DFT results

crystal, space group, system, functional, result
Al3Co2Pd, P4/mmm, "(1 1 0) surface plane, 7.9 Å thick layer", DFT-PBEsol, density of states within about 0.2 eV of the Fermi level 0.648 states/eV per atom; spin polarisation near the Fermi level -17.25 %; largest spin moment on one atom 0.680 μB
NbW8, I4/mmm, "(1 0 0) surface plane, 14.3 Å thick layer", DFT (r2SCAN), density of states within about 0.2 eV of the Fermi level 0.685 states/eV per atom
PdTi4, I4/mmm, "(1 0 1) surface plane, 9.1 Å thick layer", DFT-PBEsol, density of states within about 0.2 eV of the Fermi level 1.471 states/eV per atom
C4HfNbTi2, Cm, -, r²SCAN+D3(BJ)-ATM, density of states within about 0.2 eV of the Fermi level 0.220 states/eV per atom
InPRh2, Pmmn, -, DFT (r2SCAN), density of states within about 0.2 eV of the Fermi level 0.284 states/eV per atom
IrPt8, I4/mmm, "(0 0 1) surface plane, 5.8 Å thick layer", DFT (LDA), density of states within about 0.2 eV of the Fermi level 1.800 states/eV per atom
InPtTh, P-62m, "(10-10) surface plane, 13.0 Å thick layer", hybrid DFT (HSE06), density of states within about 0.2 eV of the Fermi level 0.512 states/eV per atom
Ge2Sn, Imma, -, vdW-DF3-opt2, density of states within about 0.2 eV of the Fermi level 0.099 states/eV per atom
CoFeMnNi, I-4m2, -, DFT (r2SCAN), density of states within about 0.2 eV of the Fermi level 0.957 states/eV per atom; mean Fermi velocity 2.505 10⁵ m/s; spin polarisation near the Fermi level -61.08 %; largest spin moment on one atom 3.272 μB
Al3Ti2, -, "(100)-cut slab, ~8 Å slab cut parallel to {110} of the cubic parent structure, with Mg occupying the outermost Al sites", HISS, density of states within about 0.2 eV of the Fermi level 0.656 states/eV per atom
LuPb2, I4/mmm, "(1 0 0) surface plane, 9.6 Å thick layer", LDA (VWN), density of states within about 0.2 eV of the Fermi level 1.010 states/eV per atom
AuInTe3Zr, Cmcm, "(0 1 0) surface plane, 22.4 Å thick layer", SG4, density of states within about 0.2 eV of the Fermi level 0.160 states/eV per atom
AlMg4Sn, P4/mmm, "(1 0 1) surface plane, 3.9 Å thick layer", vdW-DF-C09, density of states within about 0.2 eV of the Fermi level 0.548 states/eV per atom
Y2Zn3Zr, P-3m1, -, HISS, density of states within about 0.2 eV of the Fermi level 0.581 states/eV per atom
Zr2IrZn, P21/m, "(010) surface, 4.3 Å film", DFT (r2SCAN), density of states within about 0.2 eV of the Fermi level 0.808 states/eV per atom
C3CrTaZr, Imm2, "(0 1 0) surface plane, 4.5 Å thick layer", DFT (r2SCAN), density of states within about 0.2 eV of the Fermi level 0.316 states/eV per atom; spin polarisation near the Fermi level 38.15 %; largest spin moment on one atom 2.484 μB